First-principles data

With rev-vdW-DF2, we obtain for the band of the Si-O stretch of OH bonded to Si (mixed with the motion of the slab's own bonds; the lower in wavenumber of 2 such; 4 modes per cell) at the reacting site before the step O-H* + O-Ru(C5H5)* → (O)2Ru* + CpH (earlier: RuCp2 binds at O-H and loses Cp as CpH) on amorphous SiO2 with 4.1 OH/nm² (1.5 nm² surface cell) (remark: not checked against measurements; one small patch, and a learned potential made the glass) an infrared intensity (per cell, field normal to the surface) of 81 km/mol.